rhombohedral Ba2TeI2 (space group R-3m, #166); r2SCAN, of the electrons alone; birefringence 0.102; refractive index 1.981
HfTaCAs (space group P-6m2); r2SCAN; computed band gap 0.00 eV
trigonal MgSn2(BO3)2 (space group P-3, #147); r2SCAN+rVV10; net magnetic moment 0.00 μB per atom
orthorhombic ZrO2 (zirconium oxide) (space group Pnma, #62); r2SCAN+rVV10; bulk modulus 173 GPa [experimental value: bulk modulus 316 GPa (OII)]
MnIrAl2 (space group I4/mmm); r2SCAN; formation energy -0.71 eV per atom
orthorhombic BiRhS (bismuth rhodium sulfide) (space group Pca2_1, #29), temperature: 300; Boltzmann equation in PET-OMAD (on a structure that the potential relaxed and DFT didn't); mean lattice thermal conductivity at 300 K by the Boltzmann equation in a learned potential 17.80 W/(m K); lattice thermal conductivity in its best direction at 300 K by the Boltzmann equation in a learned potential 18.50 W/(m K); lattice thermal conductivity in its worst direction at 300 K by the Boltzmann equation in a learned potential 16.6 W/(m K); ratio of the best direction's lattice thermal conductivity to the worst's at 300 K by the Boltzmann equation in a learned potential 1.11; mean lattice thermal conductivity with one isotope of each element at 300 K by the Boltzmann equation in a learned potential 17.80 W/(m K); mean width of the phonons, as a share of their frequency, at 300 K by the Boltzmann equation in a learned potential 0.5 %
cubic Sc-Zr-Cd compound ScZr3Cd4 (space group Im-3m, #229); PBE; volume 21.9 Å³ per atom
tetragonal CaSb2O4 (space group P4_2/mbc, #135); r2SCAN; formation energy -1.97 eV per atom